Calculated properties

MoH* → Mo* + H* on Mo(111) by r2SCAN+rVV10//rev-vdW-DF2 (remark: this method puts whole depositions too far uphill) -> reaction energy with each species adsorbed separately 0.08 eV
the reaction Al(CH3)3Cl* → Al(CH3)2Cl* + CH3* on Ru(0001) by rev-vdW-DF2 (remark: this method puts whole depositions too far uphill; a bond is so stretched that an adsorbate may be little more than its pieces) -> reaction energy with each species adsorbed separately 0.12 eV
SiO₂ (amorphous, free surface OH: 1.4 nm⁻²), etch step (*O)3Si(OH) + HF(g) + HF(g) → (*O)3SiF + HF(g) + H2O(g) (HF replacing OH, with a second HF as the proton's relay), at the Si that starts bonded to O at 1.62, O at 1.64, O at 1.64 and O at 1.66 Å, whose 1.62 Å bond breaks, 1.45 nm² cell by r2SCAN+rVV10 (remark: not checked against measurements; one patch of a glass that a learned potential made; one site of one small amorphous model; other bonds change too; the surface is metastable, as it has a lower form) -> E(separated products) − E(separated reactants) -0.42 eV, final-state energy relative to the separated reactants (products still adsorbed) -1.29 eV, combined desorption energy of the two volatile products 0.87 eV